{"formula": "amorphous In-Ga-Zn-O (In:Ga:Zn = 5:1:3)", "case": "O atom (neighbours Ga at 1.90 Å (which has 5 O), In at 2.09 Å (6 O), In at 2.14 Å (6 O)), defect-free, quenched sample 3, 1 eV broadening, energy scale calibrated to ZnO's measured peak", "xc": "LAK with a full core hole on r²SCAN geometries", "remark": "not checked against measurements; a learned potential made the glass", "O K-edge absorption intensity at the top of peak 1 of 2 (as a cross section) [Mb]": 1.10, "peak absorption cross section at the oxygen K edge (2nd peak out of 2) [Mb]": 0.55}
{"formula": "amorphous In-Ga-Zn-O (In:Ga:Zn = 2:1:1)", "case": "mean spectrum of 8 random O atoms, defect-free, quenched sample 3, 1 eV broadening, energy scale calibrated to ZnO's measured peak", "xc": "r²SCAN with half a core hole", "remark": "not checked against measurements; a learned potential made the glass", "O K-edge absorption intensity at the top of peak 1 of 2 (as a cross section) [Mb]": 0.93, "peak absorption cross section at the oxygen K edge (2nd peak out of 2) [Mb]": 0.92}
{"formula": "a-InGaO (In:Ga = 1:1)", "case": "O atom (neighbours In at 2.12 Å (which has 5 O), In at 2.19 Å (6 O), In at 2.22 Å (6 O), Ga at 2.22 Å (5 O)), defect-free, quenched sample 2, 1 eV broadening, energy scale calibrated to ZnO's measured peak", "xc": "LAK with a full core hole on r²SCAN geometries", "remark": "not checked against measurements; a learned potential made the glass", "O K-edge absorption intensity at the top of peak 1 of 2 (as a cross section) [Mb]": 0.99, "peak absorption cross section at the oxygen K edge (2nd peak out of 2) [Mb]": 0.82}
{"formula": "amorphous In-Ga-Zn-O (In:Ga:Zn = 3:1:2)", "case": "O atom (neighbours Zn at 1.79 Å (which has 3 O), In at 2.06 Å (5 O), In at 2.06 Å (5 O); 3.19 Å from the defect) at an O vacancy (charge +2; the missing O was bonded to 2 In, 1 Ga and 1 Zn; nearest metals In at 2.1 Å, In at 2.3 Å, Ga at 2.4 Å, Zn at 2.9 Å and Ga at 3.3 Å), 1 eV broadening, energy scale calibrated to ZnO's measured peak", "xc": "LAK with a full core hole on r²SCAN geometries", "remark": "not checked against measurements; a learned potential made the glass; includes a lasting rearrangement of the glass", "O K-edge absorption intensity at the top of peak 1 of 2 (as a cross section) [Mb]": 0.98, "peak absorption cross section at the oxygen K edge (2nd peak out of 2) [Mb]": 0.66}